DFT results

[rev-vdW-DF2] CCC adsorbed on Al/Co-terminated CoAl(110) (remark: the program warned about an electronic state): adsorbate net charge from Bader charge analysis = -1.82 e, work function change upon adsorption at one adsorbate per 0.91 nm² = 0.11 eV, upper end of the adsorbate's harmonic vibrational spectrum = 1463 cm^-1
[rev-vdW-DF2] adsorbed CF₃C(O)CHC(CF)O on Ru(0001): adsorbate net charge from Bader charge analysis = -1.55 e, work function change upon adsorption at one adsorbate per 1.59 nm² = 0.25 eV, upper end of the adsorbate's harmonic vibrational spectrum = 3024 cm^-1
[rev-vdW-DF2] SiH₂I₂(ads) on (Ni,Si)-terminated NiSi(111) (Si precoverage = 2.6 atoms/nm²), 1.16 nm² cell: adsorbate net charge from Bader charge analysis = 0.00 e, ΔWF on adsorption = -0.24 eV, upper end of the adsorbate's harmonic vibrational spectrum = 2184 cm^-1
[r²SCAN+rVV10] AlMe2Cl on the clean (111) surface of palladium, coverage 0.95 per nm², intact (remark: partly dissociated, with a bond stretched by over 18%): Q_Bader(adsorbate), net = 0.60 e, adsorbate-induced work-function shift, Δφ = -0.29 eV
[rev-vdW-DF2] Al(CH₃CH(CH₂)CH₃)3Cl adsorbed on the Al-terminated RuAl(100) surface: adsorbate net charge from Bader charge analysis = -1.06 e, work function change upon adsorption at one adsorbate per 1.61 nm² = 0.42 eV, upper end of the adsorbate's harmonic vibrational spectrum = 3013 cm^-1
[rev-vdW-DF2] TiCl* on Si-terminated C54-TiSi₂(111): adsorbate net charge from Bader charge analysis = 0.70 e, work function change upon adsorption at one adsorbate per 1.36 nm² = 0.37 eV, upper end of the adsorbate's harmonic vibrational spectrum = 429 cm^-1
[rev-vdW-DF2] BBB adspecies on the Si termination of NiSi₂(111) (remark: the surface itself rearranges): adsorbate net charge from Bader charge analysis = -1.84 e, work function change upon adsorption at one adsorbate per 1.15 nm² = 0.21 eV, upper end of the adsorbate's harmonic vibrational spectrum = 958 cm^-1
[r²SCAN+rVV10] TiI₄ adsorption on Si(100)-2×1 with a single Cl on each atom of every dimer, coverage 0.85 per nm², intact (remark: at best metastable, as a reacted form is lower in r2SCAN+rVV10): Q_Bader(adsorbate), net = 0.03 e, adsorption-induced change in vacuum level, ΔE_vac = 0.05 eV
[rev-vdW-DF2] cyclo[C(CH2CH3)(O)CHCHCHCH] adsorbed on Ir(111): adsorbate net charge from Bader charge analysis = -0.50 e, work function change upon adsorption at one adsorbate per 1.03 nm² = -0.92 eV, upper end of the adsorbate's harmonic vibrational spectrum = 3080 cm^-1
[r²SCAN+rVV10] HNMe2 adsorbed on chlorinated rutile TiO2(110), with 2.6 terminal Cl and 2.6 bridging Cl per nm², coverage 0.87 per nm², intact: Q_Bader(adsorbate), net = 0.14 e, adsorption-induced change in vacuum level, ΔE_vac = -0.58 eV
[rev-vdW-DF2] MoCp(CO)2(NO) adsorbed on Mo(321) precovered with 1.8 (Cp) per nm², 1.67 nm² cell (remark: an adsorbed state may be short-lived): adsorbate net charge from Bader charge analysis = -3.51 e, ΔWF on adsorption = -0.14 eV, upper end of the adsorbate's harmonic vibrational spectrum = 3157 cm^-1
[r²SCAN+rVV10] MeSO3H adsorbed on amorphous HfO2 with 6.7 OH per nm², coverage 0.84 per nm², intact (remark: one small patch, and a learned potential made the glass; at best metastable, as a reacted form is lower in r2SCAN+rVV10): Q_Bader(adsorbate), net = -0.09 e, adsorption-induced change in vacuum level, ΔE_vac = 0.59 eV
[rev-vdW-DF2] ZnCl₂ on Zn-precovered Rh(111) (11.9 Zn/nm²), 1.01 nm² cell (remark: the surface itself rearranges; an adsorbed state may be short-lived): adsorbate net charge from Bader charge analysis = -0.51 e, ΔWF on adsorption = 0.44 eV, upper end of the adsorbate's harmonic vibrational spectrum = 260 cm^-1
[r²SCAN+rVV10] AuMe3(PMe3) adsorbed on bare Cu(111), coverage 0.67 per nm², intact: Q_Bader(adsorbate), net = -0.05 e, adsorbate-induced work-function shift, Δφ = -1.12 eV
[r²SCAN+rVV10] acetylacetone (enol) adsorbed on bare θ-TaN(0001), ending in Ta, coverage 1.12 per nm², intact (remark: the surface is metastable, as it has a lower form): Q_Bader(adsorbate), net = -1.84 e, adsorbate-induced work-function shift, Δφ = -1.54 eV
[r²SCAN+rVV10] N,N'-diisopropylacetamidine adsorbed on α-cristobalite SiO2(101) with 4.9 single silanols per nm², coverage 0.61 per nm², intact: Q_Bader(adsorbate), net = 0.13 e, adsorption-induced change in vacuum level, ΔE_vac = -0.99 eV
[r²SCAN+rVV10] isobutane adsorbed on hydroxylated α-Al2O3(0001), with 15.3 bridging OH per nm², coverage 0.73 per nm², intact: Q_Bader(adsorbate), net = 0.00 e, adsorption-induced change in vacuum level, ΔE_vac = 0.06 eV
[rev-vdW-DF2] adsorbed TiNI on N/Ti-terminated TiN(100): adsorbate net charge from Bader charge analysis = -0.49 e, work function change upon adsorption at one adsorbate per 1.07 nm² = 0.98 eV, upper end of the adsorbate's harmonic vibrational spectrum = 771 cm^-1
[rev-vdW-DF2] adsorbed Al(CH₃CH(CH₂)CH₃)Cl on IrAl(110) with mixed Al/Ir termination: adsorbate net charge from Bader charge analysis = 0.52 e, work function change upon adsorption at one adsorbate per 1.02 nm² = -0.10 eV, upper end of the adsorbate's harmonic vibrational spectrum = 2996 cm^-1
[rev-vdW-DF2] atomic H adsorbed on Si-terminated tetragonal WSi2(112): adsorbate net charge from Bader charge analysis = -0.62 e, work function change upon adsorption at one adsorbate per 1.24 nm² = 0.00 eV, upper end of the adsorbate's harmonic vibrational spectrum = 2017 cm^-1
[rev-vdW-DF2] adsorbed SiClI₂ on Co/Si-terminated CoSi(100): adsorbate net charge from Bader charge analysis = -0.13 e, work function change upon adsorption at one adsorbate per 1.17 nm² = 0.21 eV, upper end of the adsorbate's harmonic vibrational spectrum = 501 cm^-1
[rev-vdW-DF2] cyclo[CH2CH2CH2CH2CH] adsorbed on Mo/Si-terminated tetragonal MoSi2(110): adsorbate net charge from Bader charge analysis = -0.62 e, work function change upon adsorption at one adsorbate per 1.25 nm² = -0.52 eV, upper end of the adsorbate's harmonic vibrational spectrum = 3004 cm^-1
[rev-vdW-DF2] adsorbed CH₂CHCO on Co(0001): adsorbate net charge from Bader charge analysis = -0.91 e, work function change upon adsorption at one adsorbate per 0.85 nm² = -0.47 eV, upper end of the adsorbate's harmonic vibrational spectrum = 3040 cm^-1
[rev-vdW-DF2] Hf(HN(CH3)2)(N(CH3)2)N adsorbed on Hf/N-terminated HfN(100) (remark: the program warned about an electronic state): adsorbate net charge from Bader charge analysis = -0.50 e, work function change upon adsorption at one adsorbate per 1.03 nm² = -0.70 eV, upper end of the adsorbate's harmonic vibrational spectrum = 3142 cm^-1
[r²SCAN+rVV10] ZnEt2 adsorbed on 4H-SiC(0001), with one H on each top Si atom, coverage 0.64 per nm², intact: Q_Bader(adsorbate), net = -0.01 e, adsorption-induced change in vacuum level, ΔE_vac = -0.01 eV
[rev-vdW-DF2] CH₃CH₂CH₂C adspecies on the Si termination of NbSi₂(101̄2): adsorbate net charge from Bader charge analysis = -1.63 e, work function change upon adsorption at one adsorbate per 1.53 nm² = -0.20 eV, upper end of the adsorbate's harmonic vibrational spectrum = 3012 cm^-1
[rev-vdW-DF2] CH₃CH₂CH₂C/θ-CuAl₂(001) (Al-terminated): adsorbate net charge from Bader charge analysis = -2.00 e, work function change upon adsorption at one adsorbate per 1.46 nm² = -0.08 eV, upper end of the adsorbate's harmonic vibrational spectrum = 2996 cm^-1
[rev-vdW-DF2] Ni(dmap) adsorbed on Ni(111), dmap: 1-dimethylamino-2-propoxide: adsorbate net charge from Bader charge analysis = 0.01 e, work function change upon adsorption at one adsorbate per 0.85 nm² = -1.78 eV, upper end of the adsorbate's harmonic vibrational spectrum = 3037 cm^-1
[rev-vdW-DF2] SiClI adsorbed on Si-terminated TaSi2(10-12) (remark: some starts fell apart, so it may be short-lived): adsorbate net charge from Bader charge analysis = -0.31 e, work function change upon adsorption at one adsorbate per 1.53 nm² = -0.09 eV, upper end of the adsorbate's harmonic vibrational spectrum = 527 cm^-1